LaPtAuSi2 (P4/nmm), (100) surface, 12.9 Å film by HISS+SOC -> work function φ 4.22 eV